DFT results

| crystal | space group | method | plasma frequency [eV] | rms Fermi velocity [×10⁵ m/s] | resistivity times mean free path [×10⁻¹⁶ Ω m²] | lowest plasma frequency [eV] | highest plasma frequency [eV] | resistivity times mean free path along best axis [×10⁻¹⁶ Ω m²] |
|---|---|---|---|---|---|---|---|---|
| Sc₂Ni₃Si | R3̄m, rhombohedral | r2SCAN | 4.50 | 4.73 | 11.9 | 3.67 | 5.82 | 7.84 |